First-principles data

## KPtSb2 (R3m)
r2SCAN+rVV10 results
shear modulus: 13 GPa
Young's modulus: 35 GPa

## AlV3O9 (C2/c)
r2SCAN+rVV10 results
shear modulus: 34 GPa
Young's modulus: 82 GPa

## Er5Pd2Te (I4/mcm)
r2SCAN results
shear modulus: 23 GPa
Young's modulus: 61 GPa

## LaIn4 (Cmmm)
r2SCAN+rVV10 results
shear modulus: 23 GPa
Young's modulus: 60 GPa

## RbNdS2 (R-3m)
r2SCAN+rVV10 results
shear modulus: 27 GPa
Young's modulus: 68 GPa

## MnSiF6 (R-3)
r2SCAN+U results
shear modulus: 29 GPa
Young's modulus: 63 GPa

## SrCd2P2 (P-3m1)
r2SCAN results
shear modulus: 37 GPa
Young's modulus: 92 GPa

## ZrGeTe3 (C2/m)
r2SCAN+rVV10 results
shear modulus: 13 GPa
Young's modulus: 33 GPa

## hexagonal Pd2Ge (P-62m)
r2SCAN results
shear modulus: 44 GPa
Young's modulus: 121 GPa

## SrAuAs (P6_3/mmc)
r2SCAN+rVV10 results
shear modulus: 38 GPa
Young's modulus: 96 GPa

## ZrTe (P4/nmm)
r2SCAN results
shear modulus: 31 GPa
Young's modulus: 75 GPa

## Sc2GaP (Cmcm)
r2SCAN results
shear modulus: 52 GPa
Young's modulus: 130 GPa

## V5AlC2 (Immm)
r2SCAN results
shear modulus: 106 GPa
Young's modulus: 274 GPa

## Mg7SnSb8F40 (P1)
r2SCAN results
shear modulus: 23 GPa
Young's modulus: 58 GPa

## La2Rh2Zn (C2/c)
r2SCAN results
shear modulus: 23 GPa
Young's modulus: 63 GPa

## Sr2IrSi (R3m)
r2SCAN+rVV10 results
shear modulus: 11 GPa
Young's modulus: 30 GPa

## Ti16C8BiAs7 (P-6m2)
r2SCAN results
shear modulus: 79 GPa
Young's modulus: 207 GPa

## K2PdF4 (C2/m)
r2SCAN+rVV10 results
shear modulus: 14 GPa
Young's modulus: 37 GPa

## YB (R-3m)
r2SCAN+D4 results
shear modulus: 31 GPa
Young's modulus: 82 GPa

## Hf12ZrN7 (R-3)
PBEsol results
shear modulus: 79 GPa
Young's modulus: 207 GPa

## orthorhombic PdSe2 (Pbca)
r2SCAN+rVV10 results
shear modulus: 22 GPa
Young's modulus: 57 GPa

## Sc10In3Te3 (P-62m)
r2SCAN+rVV10 results
shear modulus: 49 GPa
Young's modulus: 120 GPa

## Sr23CuNb4O32 (Cm)
r2SCAN results
shear modulus: 51 GPa
Young's modulus: 129 GPa

## PdZn15Sn16Sb16P16 (P1)
r2SCAN+rVV10 results
shear modulus: 31 GPa
Young's modulus: 79 GPa

## Ga2MoO6 (Pbcn)
r2SCAN+rVV10 results
shear modulus: 66 GPa
Young's modulus: 180 GPa

## rock-salt YTe
r2SCAN results
shear modulus: 26 GPa
Young's modulus: 69 GPa

## Mn3Al2Ge (Cmmm)
r2SCAN results
shear modulus: 78 GPa
Young's modulus: 187 GPa

## GaO (Imm2)
r2SCAN+rVV10 results
shear modulus: 43 GPa
Young's modulus: 107 GPa

## Y3HgSe2 (P-3m1)
r2SCAN+rVV10 results
shear modulus: 40 GPa
Young's modulus: 103 GPa

## Y2Ga3Al3(BO3)8 (P1)
r2SCAN results
shear modulus: 79 GPa
Young's modulus: 210 GPa

## MgCdZn2S4 (I-4)
r2SCAN+rVV10 results
shear modulus: 25 GPa
Young's modulus: 67 GPa

## Y11Mg9Co4 (Cmmm)
r2SCAN results
shear modulus: 28 GPa
Young's modulus: 71 GPa